entrance-channel complex of the gas-phase SiBr(OH)3 + H2O → Si(OH)4 + HBr protolysis, singlet by ωB97X-D3(BJ) => Si-Br distance (bond that the reaction breaks) 2.23 Å, Si-Br Mayer bond order (bond that the reaction breaks) 1.09, H-O distance (bond that the reaction breaks) 0.97 Å, H-O Mayer bond order (bond that the reaction breaks) 0.98, Si-O distance (bond that the reaction forms) 3.25 Å, Si-O Mayer bond order (bond that the reaction forms) 0.07